reaction Co(iPr-amd)2* → Co(CH3CH(CH3)NC(CH2)NCH(CH3)CH3)(iPr-amd)* + H* on Si-terminated CoSi2(111) precovered with 6.1 Co per nm², 1.49 nm² cell, iPr-amd: N,N'-diisopropylacetamidinate | r2SCAN+rVV10//rev-vdW-DF2 (remark: the same calculation in rev-vdW-DF2 missed its lab check on clean surfaces' barriers; may include the slab's own magnetism; the program warned about an electronic state; the clean surface was searched harder than the layer; may be bound too weakly, as this method favours another spin; it binds differently on the clean surface) | transition-state destabilisation relative to the clean surface, both energies referenced to the gas (positive = less stable) -0.58 eV